Simulation summary

Within hybrid DFT (HSE06), a neutral Ga vacancy (site 1 of 2) in Sc3Ga2Al3N8 (P3m1) (64-atom cell) is found to have a calculated largest gap near EF of 1.452 eV, a calculated energy gap between occupied and unoccupied states of 1.452 eV, a total magnetization of the cell of 3 Bohr magnetons and a largest atomic spin magnetic moment of 0.690 Bohr magnetons.